Within HSE, the zirconium nickel phosphide ZrNi<sub>2</sub>P<sub>2</sub> (I4/mmm) ((100) in-plane biaxial strain of -0.5%) is found to have a near-Fermi-level density of states (DOS, window half-width ≈ 0.2 eV) of 0.171 states/eV per atom, a ΔE vs. the undeformed cell of 0.749 meV/atom and a mean in-plane normal stress in the tension-positive convention of -1.925 GPa.

Within LDA, the sodium silver zirconium telluride NaAg<sub>3</sub>ZrTe<sub>4</sub> (P-43m) is found to have a mean atomic volume of 30 Å^3/atom.

ZrPd2In (Fm-3m) was studied in HSE (remark: without LO-TO splitting), where its top zone-centre optical mode equals 167 cm⁻¹.

Ni2CuSi (I4/mmm) was studied in SCAN (remark: doubtful: it includes the strain energy of another functional's geometry), where its E<sub>f</sub> equals -0.4 eV/atom.

BaZrAs2O8 (P-3) was studied in HSE, where its theoretical bandgap energy equals 6.0 eV.

Mn<sub>2</sub>FeAl intermetallic (P4/mmm) was studied in WC, where its net spin moment equals 1.4 μB per atom.

Within GGA-PBEsol, PbAgSeF (P4/nmm) ((001) in-plane biaxial strain of -1.5%) is found to have a mean atomic volume of 19 Å^3/atom.

Within r²SCAN, Cd3Zn2STe4 (R3m) is found to have a m<sub>e</sub>* of 0.12 m_0.

Within r²SCAN, CaAl<sub>3</sub>Zn intermetallic (I4mm) (with the lattice vectors of CaMg<sub>3</sub>Zn) is found to have a mean nearest-neighbor separation of 2.882 Å and a mean first-shell distance at the Al site of 2.924 Å.

Cu<sub>3</sub>Si (tricopper silicide) (P4/mmm) was studied in r²SCAN, where its in-plane ρ<sub>0</sub> × λ (⊥ c) equals 8.510 10⁻¹⁶ Ω m² and its c-axis resistivity scaling figure of merit (ρ<sub>0λ</sub>) equals 11.94 10⁻¹⁶ Ω m².

Within r2SCAN+D4, Bi<sub>2</sub>Na<sub>2</sub>O<sub>2</sub>SSe (P4mm) (ε_[001] = -0.75%, uniaxial) is found to have a lowest Γ-point phonon frequency excluding acoustic modes (imaginary reported as negative) of -35.58 cm⁻¹, a mean high-frequency relative permittivity of 7.234 and a polarization-averaged long-wavelength refractive index of 2.689.

Within PET-OMAD-S (machine-learned potential), AgCuHgSiSe4 (I-4) is found to have a mean atomic volume of 23 Å^3/atom.

SnSi<sub>3</sub>Ge<sub>6</sub> (Cm) ([010]–[100] shear strain: +1.12%) was studied in r²SCAN (remark: without LO-TO splitting), where its top zone-centre optical mode equals 400 cm⁻¹.

Within optB88-vdW, SnSi3Ge4 (P3m1) is found to have a mean atomic volume of 24 Å^3/atom.

Within MACE-MPA-0 (machine-learned potential), MnSnNi<sub>10</sub> intermetallic (C2/m) (remark: without LO-TO splitting) is found to have a top zone-centre optical mode of 278 cm⁻¹.

TiPdZn<sub>2</sub> intermetallic (Pmmn) was studied in r²SCAN, where its electron-phonon coupling constant λ equals 0.272 and its electron mean free path (EMFP) at room temperature equals 6.093 nm.